Computed values

We ran RPBE on Sc2SeTe2 [P-6m2] (-1% biaxial strain in the (0001) plane) (remark: doubtful) and found that its density of states within about 0.2 eV of the Fermi level is 0.046 states/eV per atom.
We ran LAK on monoclinic NbSi3C2Ge2 [Cm] and found that its density of states within about 0.2 eV of the Fermi level is 0.160 states/eV per atom.
We ran GGA-PBEsol on tetragonal TiNiSi2 [P4/mmm] (uniaxially strained by +1% along [001]) and found that its density of states within about 0.2 eV of the Fermi level is 0.480 states/eV per atom, its energy relative to the unstrained cell is 0.843 meV/atom and its uniaxial stress, positive in tension is 2.120 GPa.
When monoclinic FeRuCo2Ni2 [Pm] is calculated with GGA-PBE, the density of states within about 0.2 eV of the Fermi level is 1.338 states/eV per atom, the spin polarisation near the Fermi level is -27.45 % and the largest spin moment on one atom is 2.378 μB.
We ran GGA-PBEsol on SnGaGe2 [Pmm2] (on the lattice of SnSiGe2) (remark: doubtful: the k-mesh, or the interpolation on it, may be too coarse) and found that its density of states within about 0.2 eV of the Fermi level is 0.467 states/eV per atom.
When orthorhombic CdSnSSe [Pmm2] is calculated with DFT-LDA, the density of states within about 0.2 eV of the Fermi level is 0.163 states/eV per atom.
We ran r²SCAN+rVV10 on trigonal SnSeTe [P-3m1] and found that its density of states within about 0.2 eV of the Fermi level is 0.507 states/eV per atom.
We ran vdW-DF-cx on Hf5MoC4 [P-3m1] (at 2 GPa) and found that its density of states within about 0.2 eV of the Fermi level is 0.372 states/eV per atom.